| crystal | space group | case | method | remark | result |
|---|---|---|---|---|---|
| orthorhombic PtPdSi2 | Pmn2_1 | - | PET-OMat-S (machine-learned potential) | without LO-TO splitting | highest-frequency Γ mode without LO–TO splitting 395 cm⁻¹ |
| hexagonal Ga2SeS | P6_3mc | - | r²SCAN+D3(BJ) | - | volume 23.0 Å3/atom |
| rhombohedral MgInAlO4 | R3m | (11-20) surface, 6.6 Å thick film | r2SCAN meta-GGA | - | E_surf 1.37 J m⁻² |
| rhombohedral Al2TeSe | R3m | nanosheet, 1-layer | HSE03 | doubtful | ionization energy 5.54 eV |